## AgPt<sub>2</sub>Zr in No. 139, substitutional Ir impurity at the Pt site, 1 in every 16 substituted
HSE03 results
mean density of states in a window of roughly ±0.4 eV centred on E<sub>F</sub>: 0.324 states/eV per atom

## PdRh<sub>4</sub>, (001)-cut slab, around 14 Å thick, {110} surface in the parent cubic setting, substitutional Ir on the outermost Rh sites
HISS results
calculated E<sub>g</sub>: 0.00 eV

## PtHfS<sub>2</sub>Se<sub>2</sub> in No. 156, neutral S antisite on the Se site (next to 3 Hf), cell size N<sub>atoms</sub> = 24
DSH+SOC results
calculated largest gap near E<sub>F</sub>: 0.938 eV
calculated energy gap between occupied and unoccupied states: 0.938 eV

## BiCaBa in No. 129
LDA results
average volume per atom: 36.1 Å^3/atom

## LaTlI, sheet
r2SCAN results
EA: 3.50 eV

## RhNb(101) slab in No. 123, film thickness 9.1 Å
LDA results
mean density of states in a window of roughly ±0.2 eV centred on E<sub>F</sub>: 1.000 states/eV per atom

## lithium niobite (NbLiO<sub>2</sub>), substitutional Ni impurity at the Li site, 1 in every 8 substituted
SCAN+rVV10 results
total spin moment per cell: 1 μB
highest spin magnetic moment among all atomic sites: 1.187 μB

## SbSe<sub>2</sub> in No. 12
PET-OMat-S+D3(BJ) (machine-learned potential) results
average volume per atom: 26.1 Å^3/atom

## FeMoTa<sub>2</sub> in No. 225
HSE06 results
remark: doubtful: it includes the strain energy of another functional's geometry
heat of formation: 0.05 eV atom⁻¹

## CuIrLa in No. 12, neutral H at an interstitial site, 36-atom supercell, referenced to the pure elements
SevenNet-0 (machine-learned potential) results
formation energy E<sub>f</sub>: -0.17 eV

## KPdH in Cmcm
LDA results
remark: doubtful: it includes the strain energy of another functional's geometry
heat of formation: -0.22 eV atom⁻¹

## MgRuRhSi in F-43m, (110) surface, 6.3 Å film
BEEF-vdW results
remark: doubtful: it includes the strain energy of another functional's geometry
surface energy γ: 1.75 J/m²